Task: estimate the HLE17 result for alpha-tetrathiafulvalene (C6H4S4) (pressure: 4 GPa).
Answer: calculated energy gap 1.47 eV

Q: What does PBEsol+DMFT give for Hf4FeCuP2 (space group Pm)?
A: The maximum long-time d-shell magnetic moment in the paramagnetic phase is 0.355 μ_B, the largest instantaneous d-shell moment m_inst is 1.762 μ_B and the quasiparticle mass renormalisation is 1.166.